crystal	case	theory	remark	E(TS) − E(free molecule) − E(empty glass) [eV]	barrier to reaction from the molecule's energetically most favourable state beside the bond [eV]
standard-density a-SiO2 network prepared by the bond-switch technique	reaction Si-O + HF → Si-F + H-O of one molecule with one Si-O bond, site selected as typical, Si–O distance 1.61 Å, first shell of 4 O for the attacked Si and 2 Si for the leaving O, Si–O–Si = 141°	PBE0-D3(BJ) on r2SCAN+rVV10 geometries	barely checked against measurements; the glass is a bond-switching model; probably about 0.2 eV too low, to judge by coupled cluster on molecules; the highest of 2 saddles	1.31	1.53